DFT results

We ran r2SCAN on a Ga atom (bonded to 4 O; 2.95 Å from the defect) at an O vacancy holding two H (charge 0; as two H on metals; the missing O was bonded to 1 In, 1 Ga and 1 Zn; nearest metals Ga at 2.0 Å, Zn at 2.2 Å, In at 2.2 Å, Ga at 3.0 Å and Zn at 3.7 Å) in InGaZnO4 in a low-density amorphous state at 4.75 g/cm³ (remark: not checked against measurements; a learned potential made the glass; with the core hole its sign may differ) and found that its initial-state Ga 1s binding-energy shift (relative to its element's mean in the defect-free film) is 0.23 eV and its initial-state Ga 1s binding-energy shift (relative to the same atom without the defect) is 0.07 eV.

We ran r2SCAN on a Ga atom (bonded to 5 O; 3.76 Å from the defect) at an O vacancy holding one H (charge -1; as H on metal; the missing O was bonded to 3 Ga; nearest metals Ga at 1.7 Å, Ga at 1.9 Å, Ga at 2.3 Å, Ga at 3.4 Å and Ga at 3.6 Å) in amorphous Ga2O3 (remark: not checked against measurements; a learned potential made the glass; metals trap two of the electrons, and in HSE06 such forms are almost never as stable as charge +1; without the cell's charged background, about 0.2 eV higher per unit of positive charge; with the core hole its sign may differ) and found that its initial-state Ga 1s binding-energy shift (relative to its element's mean in the defect-free film) is -0.52 eV and its initial-state Ga 1s binding-energy shift (relative to the same atom without the defect) is -0.32 eV.

When a Ga atom (bonded to 4 O; to 5 O without the defect; 2.32 Å from the defect) at an O vacancy (charge +2; the missing O was bonded to 2 In and 1 Ga; nearest metals In at 2.2 Å, Ga at 2.3 Å, In at 2.6 Å, In at 3.0 Å and Ga at 3.4 Å) in amorphous phase of In-Ga-Zn-O with 3:2:1 cation stoichiometry is calculated with r2SCAN (remark: not checked against measurements; a learned potential made the glass; without the cell's charged background, about 0.2 eV higher per unit of positive charge; with the core hole its sign may differ), the initial-state Ga 1s binding-energy shift (relative to its element's mean in the defect-free film) is 0.26 eV and the initial-state Ga 1s binding-energy shift (relative to the same atom without the defect) is 0.41 eV.